First-principles data

Cd8Se7Te [P3m1, no. 156]
functional: r²SCAN
electron band mass: 0.09 m_e

Bi2Sb2Se3Te3 [Pm]
functional: PBEsol+D3(BJ)
remark: doubtful: the gap is so narrow that the bands may be inverted
electron band mass: 0.19 m_e

AlBiO6Sc2 [R3, no. 146]
functional: PBE
electron band mass: 0.90 m_e

BaPbAlTaO6 [F-43m]
functional: PBEsol
electron band mass: 0.42 m_e

As2BiCs3F18 [P-3, no. 147]
functional: PBEsol+D3(BJ)
remark: doubtful
electron band mass: 3.08 m_e

Hg2Sb2Se5S, sheet
functional: PBEsol+D3
electron band mass: 0.16 m_e

ZrSnSiGeO8 [Pmmm]
functional: mBJ
electron band mass: 0.53 m_e

brucite-type CdH2O2
functional: rev-vdW-DF2
electron band mass: 0.31 m_e

In4AlN5 [C2/m]
functional: PBEsol
electron band mass: 0.11 m_e

OSn [Pmn2_1, no. 31], atomically thin sheet, 3L
functional: PBE+D3(BJ)
electron band mass: 0.35 m_e

Sn4SeS7 [P3m1]
functional: PBE+D3
electron band mass: 0.39 m_e

GeN8Sn5 [Pm, no. 6]
functional: PBE
electron band mass: 0.12 m_e

CdBi2O6 [Pmn21]
functional: r²SCAN
remark: doubtful: the gap is so narrow that the bands may be inverted
electron band mass: 0.39 m_e

Li4NaO4Rb3 [Pm, no. 6]
functional: PBEsol
electron band mass: 0.41 m_e

In4SSe2Te [Cm, no. 8], atomically thin sheet, 2L
functional: PBE+D3(BJ)
electron band mass: 0.17 m_e

r-BN [R3m, no. 160]
functional: PBEsol
electron band mass: 0.50 m_e